Simulation summary

At the hybrid DFT (HSE06) level, BaCd2S3 (Immm) (on the lattice of BaSr2S3) shows a lowest optical-branch frequency at the BZ center (negative for an imaginary mode) of -160.6 cm-1.
At the rVV10 level, GaAuSSe (#160) shows a lowest optical-branch frequency at the BZ center (negative for an imaginary mode) of 18.67 cm-1.
At the PET-OMAD-S (machine-learned potential) level, In2N (#186) (in the Sc2N lattice) shows a lowest optical-branch frequency at the BZ center (negative for an imaginary mode) of 21.45 cm-1.
According to hybrid DFT (HSE06), Pt2V (#139) has a lowest optical-branch frequency at the BZ center (negative for an imaginary mode) of 117.7 cm-1.
At the DFT-PBEsol level, Pb2SrSe3 (#164) shows a lowest optical-branch frequency at the BZ center (negative for an imaginary mode) of 45.30 cm-1.
At the HSE06+D3(BJ) level, 1T-PdSe2 (P-3m1) (at 4 GPa) shows a lowest optical-branch frequency at the BZ center (negative for an imaginary mode) of 115.2 cm-1.
At the SevenNet-l3i5 (machine-learned potential) level, Zr2Fe2Al (Immm) (-3% uniaxial strain along [100]) shows a lowest optical-branch frequency at the BZ center (negative for an imaginary mode) of 121.6 cm-1.
At the PET-OMAD-S (machine-learned potential) level, PtCuCaSi2 (#119) shows a lowest optical-branch frequency at the BZ center (negative for an imaginary mode) of 99.50 cm-1.
At the DFT-PBEsol level, Cd2MgS3 (P63mc) shows a lowest optical-branch frequency at the BZ center (negative for an imaginary mode) of 26.68 cm-1.
According to DFT (r2SCAN), Cu4Zr6TiSc (#107) ((001)-plane biaxial strain: +2.4%) has a lowest optical-branch frequency at the BZ center (negative for an imaginary mode) of 64.87 cm-1.
According to DFT-PBEsol, Si4C3Ge (I-42m) (+0.5% uniaxial strain along [110]) has a lowest optical-branch frequency at the BZ center (negative for an imaginary mode) of 207.5 cm-1.
At the LDA+U level, SrV2PdSe8 (P-3) shows a lowest optical-branch frequency at the BZ center (negative for an imaginary mode) of 33.01 cm-1.
According to PET-OMat-S+D3(BJ) (machine-learned potential), AsNS2F6 (#12) (pressurized to 0.5 GPa) has a lowest optical-branch frequency at the BZ center (negative for an imaginary mode) of 45.90 cm-1.
At the GFN1-xTB (tight binding) level, Al3In2P4As (#160) shows a lowest optical-branch frequency at the BZ center (negative for an imaginary mode) of 25.41 cm-1.
According to DFT (r2SCAN), Zn2BN2Cl (#15) has a lowest optical-branch frequency at the BZ center (negative for an imaginary mode) of 72.41 cm-1, a relative permittivity εr (electronic contribution, averaged over directions) of 4.075 and a n_avg (long-wavelength limit, mean over directions) of 2.019.
At the DFT (r2SCAN) level, In2Sc3Y2N7 (#160) ((0001)-plane biaxial strain: -3%) shows a lowest optical-branch frequency at the BZ center (negative for an imaginary mode) of 67.09 cm-1.
At the DFT (r2SCAN) level, CdPb4Te5 (#166) shows a lowest optical-branch frequency at the BZ center (negative for an imaginary mode) of 22.70 cm-1.
According to optB88-vdW, fluorite-type Sn2Pt ((110)-plane biaxial strain: -2.4%) has a lowest optical-branch frequency at the BZ center (negative for an imaginary mode) of 106.1 cm-1.
According to N12, chalcopyrite CdSiP2 has a lowest optical-branch frequency at the BZ center (negative for an imaginary mode) of 70.88 cm-1.
At the DFT (r2SCAN) level, SnNi2Sc2 (#65) shows a lowest optical-branch frequency at the BZ center (negative for an imaginary mode) of 100.5 cm-1.
At the hybrid DFT (HSE06) level, AuNi3Ca2 (#166) shows a lowest optical-branch frequency at the BZ center (negative for an imaginary mode) of 103.2 cm-1.
According to DFT (r2SCAN), K2S2O5 (P21/m) (-0.75% biaxial strain in the (001) plane) has a lowest optical-branch frequency at the BZ center (negative for an imaginary mode) of 56.88 cm-1.
According to DFT-PBEsol, AlGaNP (#26) has a lowest optical-branch frequency at the BZ center (negative for an imaginary mode) of 102.2 cm-1, an average κL at room temperature of 32.81 W/(m·K) and an average κL at room temperature (isotopically pure) of 33.50 W/(m·K).
At the DFT-PBEsol level, ZnAg2I4 (#111) shows a lowest optical-branch frequency at the BZ center (negative for an imaginary mode) of 28.84 cm-1, a relative permittivity εr (electronic contribution, averaged over directions) of 5.057, a n_avg (long-wavelength limit, mean over directions) of 2.249 and an optical birefringence (extraordinary minus ordinary) of 0.012.
According to PET-OMAD-S (machine-learned potential), RhTi2 (#139) (-3.6% biaxial strain in (001), no Poisson relaxation) has a lowest optical-branch frequency at the BZ center (negative for an imaginary mode) of 210.6 cm-1.
According to DFT (r2SCAN), NbTaBaO6 (#8) (ε_[001] = -0.75%, uniaxial) has a lowest optical-branch frequency at the BZ center (negative for an imaginary mode) of 79.84 cm-1, a relative permittivity εr (electronic contribution, averaged over directions) of 3.786 and a n_avg (long-wavelength limit, mean over directions) of 1.946.
According to DFT-PBEsol, Zn2NiSi (#139) has a lowest optical-branch frequency at the BZ center (negative for an imaginary mode) of 119.8 cm-1.
At the PET-OMat-S (machine-learned potential) level, Cu5Ga (Cmmm) (+2% biaxial strain in the (001) plane) shows a lowest optical-branch frequency at the BZ center (negative for an imaginary mode) of 114.5 cm-1.
At the HSEsol level, ScTiCu4In2 (P4/mmm) shows a lowest optical-branch frequency at the BZ center (negative for an imaginary mode) of 61.36 cm-1.
At the DFT (LDA) level, α-SnS (Pnma) (+1.5% biaxial strain in the (001) plane) shows a lowest optical-branch frequency at the BZ center (negative for an imaginary mode) of 40.09 cm-1.
At the rigid-ion Morse (force field) level, ZnCaO2 (#141) shows a lowest optical-branch frequency at the BZ center (negative for an imaginary mode) of -151.3 cm-1.
According to PET-OMat-S (machine-learned potential), Li2MgZnN2 (R3m) has a lowest optical-branch frequency at the BZ center (negative for an imaginary mode) of 193.2 cm-1.